r2SCAN predicts that oxygen vacancy near the a-HfO2/a-SiO2 interface (5.4 Å into the amorphous SiO2 from interface 1, total charge 0, reaction: Si-Si + H2 → Si-H + H-Si) (remark: one path at one site in one model; the products have a lower arrangement; not checked against measurements) has an EFS − E(site⁰) − E(H2, gas) of 1.50 eV.